DFT results

Al(iPr-amd)I2 adsorbed on Al/Cu-terminated θ-CuAl2(101), iPr-amd: N,N'-diisopropylacetamidinate / rev-vdW-DF2 (remark: some starts fell apart, so it may be short-lived) / minimum adsorbate–surface Al–Cu distance: 2.37 angstrom / shortest Al_ads–Al_surf distance: 3.12 angstrom / minimum adsorbate–surface N–Al distance: 1.96 angstrom / minimum adsorbate–surface I–Al distance: 2.85 angstrom / maximum C-C bond length within the adsorbate: 1.54 angstrom / adsorbate Al–N bond length: 1.94 angstrom